PBEsol predicts that Sc2Au2ZnCu (space group I4/mmm, no. 139) has an enthalpy of formation of -0.59 eV atom⁻¹.
rVV10 gives SnBi2Se2Te2 (space group R3m, no. 160) (+0.8% biaxial strain in the (0001) plane) a strain along the (0001) plane normal of -0.925 %.